Simulation summary

crystal & system & theory & remark & mean static electronic polarisability [Å3] \\
\hline
gaseous La(iPrCp) & name: (isopropylcyclopentadienyl)lanthanum & ωB97M-V without VV10//ωB97X-D3(BJ) & not checked against measurements; a ground state's spin is unsure; spin-contaminated & 42.5 \\
gaseous SnMeI & name: iodo(methyl)tin & ωB97M-V without VV10//ωB97X-D3(BJ) & not checked against measurements & 14.2 \\
gaseous MnCl(CO)5 & name: pentacarbonylchloromanganese & ωB97M-V without VV10//ωB97X-D3(BJ) & not checked against measurements & 17.0 \\
gaseous AuMe(PMe3) & name: methyl(trimethylphosphine)gold & ωB97M-V without VV10//ωB97X-D3(BJ) & not checked against measurements & 16.9 \\